| Formula | Case | Functional | Remark | Thermochemical threshold energy at 0 K [eV] |
|---|---|---|---|---|
| gas-phase dissociative electron attachment e⁻ + GeH2Et → GeH2 + C2H5⁻ | - | B2GP-PLYP-D3(BJ)//ωB97X-D3(BJ) | not checked against measurements | 2.36 |
| the gas-phase ion-pair formation e⁻ + CF3CHF → CF3CF⁺ + H⁻ + e⁻ | parent molecule: 1,2,2,2-tetrafluoroethyl radical | PBE0-D3(BJ)//ωB97X-D3(BJ) | not checked against measurements | 13.87 |
| the gas-phase dissociative electron attachment e⁻ + ZrCl(OEt) → Zr(OEt)⁻ + Cl | - | ωB97M-V//ωB97X-D3(BJ) | not checked against measurements; a ground state's spin is unsure | 4.75 |
| the gas-phase dissociative electron attachment e⁻ + FeCpH(CO) → FeH(CO) + Cp⁻ | - | r²SCAN-D4//ωB97X-D3(BJ) | not checked against measurements | 1.62 |
| gas-phase dissociative ionization e⁻ + SiH3(iBu) → SiH3 + iBu⁺ (rearranged) + 2 e⁻ | - | ωB97M-V//ωB97X-D3(BJ) | not checked against measurements | 10.01 |
| the gas-phase dissociative electron attachment e⁻ + TiCp(NH2)3 → Ti(NH2)3⁻ + Cp | - | r²SCAN-D4//ωB97X-D3(BJ) | not checked against measurements; a ground state's spin is unsure | 3.47 |
| gas-phase dissociative ionization e⁻ + SiMeI2 → SiI2 + CH3⁺ + 2 e⁻ | - | B2GP-PLYP-D3(BJ)//ωB97X-D3(BJ) | not checked against measurements | 11.89 |
| gas-phase dissociative electron attachment e⁻ + SiH(OEt) → SiH⁻ + OEt | - | r²SCAN-D4//ωB97X-D3(BJ) | not checked against measurements; a structure keeps a stray imaginary mode | 2.92 |
| gas-phase dissociative ionization e⁻ + NEt → H2CN⁺ (rearranged) + CH3 + 2 e⁻ | parent molecule: ethylnitrene | ωB97M-V//ωB97X-D3(BJ) | not checked against measurements | 8.36 |
| dissociative ionization of gaseous CH3CF2CH3 into CH3CF2CH2 + H⁺ + 2 e⁻ by electron impact | parent molecule: 2,2-difluoropropane | PBE0-D3(BJ)//ωB97X-D3(BJ) | - | 17.93 |
| dissociative ionization of gaseous MnH(CO)4 into Mn(CO)4 + H⁺ + 2 e⁻ by electron impact | - | r²SCAN-D4//ωB97X-D3(BJ) | not checked against measurements; a ground state's spin is unsure | 16.31 |
| gas-phase EI fragmentation SiH3OO + e⁻ → [SiH3O]⁺ (rearrangement ion) + O + 2e⁻ | parent molecule: silylperoxyl radical | B2GP-PLYP-D3(BJ)//ωB97X-D3(BJ) | not checked against measurements | 8.63 |